Simulation summary

Compound  System  Theory  Remark  log10 of the rate constant for non-dissociative desorption in s⁻¹ at 150 °C  log10 of the rate constant for non-dissociative desorption in s⁻¹ at 250 °C
methylated a-SiO₂ representing SiOCH, with surface densities of 2.8 nm⁻² for Si-CH₃ and 1.4 nm⁻² for OH  pentakis(dimethylamido)tantalum adsorbed on a full inhibitor layer of bis(dimethylamino)dimethylsilane (bound by SiMe2(NMe2)2 + H* → SiC4H12N* + C2H7N; 0.7 per nm²), supercell area of 1.45 nm²  transition-state theory on ωB97M-V//r²SCAN+rVV10  not checked against measurements; one patch of a glass that a learned potential made; the slab may have a lower form; with estimated vibrations  10.8  12.5